First-principles data

PBEsol run on Ba2CuZn [R3m] finished: formation energy = -0.1 eV per atom
PBEsol run on Sc2Ga2AlN5 [R3m] finished: formation energy = -1.1 eV per atom
PBEsol run on BaSrSnGe [Amm2] finished: formation energy = -0.7 eV per atom
rev-vdW-DF2 run on BaCd2AuZn [I4mm] finished: formation energy = -0.4 eV per atom